DFT results

- Ga3AlIn2N6 (space group P31m), +3% uniaxial strain along [1-100], other dimensions held: HSE06@PBE theoretical smallest direct gap 2.175 eV
- HfWRu2 (space group Pmmm): PBE formation energy -0.16 eV/atom